Simulation summary

We ran RPBE on rescaled r2SCAN geometries on a H_i center in AlV2C (P63/mmc) (alternative low-energy configuration, H coordinated to 3 Al and 2 V, 1.67 Å from the closest Al site of the defect-free lattice) (remark: not checked against measurements) and found that its relative energy (above r2SCAN's most stable site, which has H next to 3 V and 3 Al and 1 C; without zero-point energy) is 0.22 eV.